Computed values

Within PBEsol, orthorhombic Mg<sub>3</sub>Hf<sub>2</sub>ZrNi<sub>6</sub> (space group Immm) is found to have a formation energy from the elements of -0.34 eV per atom.
NiCu4 (space group I4/m) was studied in HSE06, where its formation energy from the elements equals 0.05 eV per atom.
ZrCuGe (space group P-62m) was studied in SCAN+rVV10 (remark: doubtful: it includes the strain energy of another functional's geometry), where its formation energy from the elements equals -0.64 eV per atom.
Within r2SCAN+D3(BJ), LaCa (space group R-3m) is found to have a formation energy from the elements of 0.09 eV per atom.
Within r2SCAN+D4, monoclinic Zn<sub>2</sub>CdHgS<sub>3</sub>Se (space group Pm) is found to have a formation energy from the elements of -0.75 eV per atom.
Within r2SCAN, CaZn4S5 (space group I-4m2) is found to have a formation energy from the elements of -1.19 eV per atom.
Within r2SCAN+D3(BJ)-ATM, tetragonal Sc<sub>2</sub>ZnGeN<sub>4</sub> (space group I-4) is found to have a formation energy from the elements of -1.08 eV per atom.
tetragonal Sr<sub>2</sub>CaMgO<sub>4</sub> (space group I-4m2) was studied in LDA (remark: doubtful: it includes the strain energy of another functional's geometry), where its formation energy from the elements equals -3.03 eV per atom.
Within optB88-vdW, tetragonal Zr<sub>2</sub>Pd<sub>2</sub>Ag<sub>2</sub>InAl (space group P-4m2) (remark: doubtful: it includes the strain energy of another functional's geometry) is found to have a formation energy from the elements of -0.49 eV per atom.
monoclinic BeZnCdTe<sub>3</sub> (space group Cc) was studied in SevenNet-l3i5 (machine-learned potential), where its formation energy from the elements equals -0.43 eV per atom.
In2Ga4P3Bi3 (space group P3m1) was studied in SCAN+rVV10 (remark: doubtful: it includes the strain energy of another functional's geometry), where its formation energy from the elements equals -0.07 eV per atom.
monoclinic Cu<sub>2</sub>AgAu (space group P2/m) was studied in MS-PBEl, where its formation energy from the elements equals 0.04 eV per atom.
Within r2SCAN, Mg2Ni4As3P (space group Amm2) is found to have a formation energy from the elements of -0.38 eV per atom.
monoclinic ZrTiV<sub>2</sub>N<sub>2</sub> (space group Pm) was studied in r2SCAN-L (remark: doubtful: it includes the strain energy of another functional's geometry), where its formation energy from the elements equals -1.11 eV per atom.
monoclinic Hf<sub>2</sub>ZrTaTi<sub>8</sub> (space group C2/m) was studied in HSE06, where its formation energy from the elements equals 0.04 eV per atom.
monoclinic In<sub>2</sub>AlGaN<sub>3</sub>As (space group Cm) was studied in TPSS (remark: doubtful: it includes the strain energy of another functional's geometry), where its formation energy from the elements equals -0.16 eV per atom.
tetragonal Ag<sub>2</sub>WS<sub>4</sub> (silver tungsten sulfide) (space group I-42m) was studied in SCAN (remark: doubtful: it includes the strain energy of another functional's geometry), where its formation energy from the elements equals -0.36 eV per atom.
rhombohedral Ba<sub>6</sub>MgZnS<sub>8</sub> (space group R32) was studied in MACE-MPA-0 (machine-learned potential), where its formation energy from the elements equals -1.79 eV per atom.
Within PBEsol, ScCo2ZnGe2 (space group P-3m1) is found to have a formation energy from the elements of -0.47 eV per atom.
trigonal Sc<sub>2</sub>AlN<sub>3</sub> (space group P-3m1) was studied in r2SCAN+rVV10 (remark: doubtful: it includes the strain energy of another functional's geometry), where its formation energy from the elements equals -1.98 eV per atom.
orthorhombic Cs<sub>3</sub>Au<sub>2</sub>Br (space group Immm) was studied in r2SCAN, where its formation energy from the elements equals -0.91 eV per atom.
Within r2SCAN+SOC, TiPt4Al3 (space group I4/mmm) is found to have a formation energy from the elements of -0.97 eV per atom.
trigonal TiTaSnSe<sub>6</sub> (space group P3m1) was studied in r2SCAN+D3(BJ), where its formation energy from the elements equals -0.85 eV per atom.
Within rVV10, trigonal BiSbSSe<sub>2</sub> (space group P3m1) is found to have a formation energy from the elements of -0.36 eV per atom.
orthorhombic LaPdZn<sub>2</sub>Al (space group Imm2) was studied in r2SCAN, where its formation energy from the elements equals -0.58 eV per atom.
Ag4Cd (space group Immm) was studied in HSE06, where its formation energy from the elements equals -0.04 eV per atom.
tetragonal ZnNiGaAl (space group P4mm) was studied in r2SCAN, where its formation energy from the elements equals -0.17 eV per atom.
Within r2SCAN+D3(BJ)+SOC, monoclinic Li<sub>2</sub>YBiTe<sub>4</sub> (space group P2/m) is found to have a formation energy from the elements of -1.04 eV per atom.
orthorhombic IrAsTe (space group Pmn2<sub>1</sub>) was studied in HSE06 (remark: doubtful: it includes the strain energy of another functional's geometry), where its formation energy from the elements equals -0.63 eV per atom.
Within r2SCAN, InAl4P3N2 (space group R3m) is found to have a formation energy from the elements of -0.52 eV per atom.
monoclinic BaCa<sub>4</sub>O<sub>5</sub> (space group C2/m) was studied in r2SCAN, where its formation energy from the elements equals -3.05 eV per atom.
Within optPBE-vdW, tetragonal Cs<sub>2</sub>TiBr<sub>5</sub>I (space group I4mm) is found to have a formation energy from the elements of -1.80 eV per atom.